FeCm$_4$OS$_6$ (#186) by DFT-r2SCAN => EFG V$_{zz}$ (Fe) 14.8 ×10²¹ V/m², electric field gradient asymmetry η at the iron nucleus 0.01, EFG V$_{zz}$ (O) 0.78 ×10²¹ V/m², electric field gradient asymmetry η at the oxygen nucleus 0.07, abs(C$_Q$) for O 0.485 MHz, highest O NQR frequency 0.145 MHz
C$_8$H$_7$N$_3$ (#14) by r²SCAN+rVV10 => electron effective mass m* 5.10 m0